Calculated properties

With r2SCAN, we obtain for orthorhombic Rb₂Zn₃GeP₄ (#21) a me* of 0.28 mₑ.